Crystal, Space group, Functional, Average surface energy γ_avg of the Wulff particle [J/m²], Wulff area fraction of the main facet family [%], Equilibrium morphology flatness, Degree of elongation of the equilibrium particle shape, Formation energy of a 5 nm nanoparticle [eV atom⁻¹]
Cu3Re2O9, "P2_1/m, monoclinic", r2SCAN, 0.23, 39, 1.34, 1.08, -1.277